Computed values

MoCo8 [I4/mmm]; r2SCAN; total magnetic moment per atom 1.5 μB/atom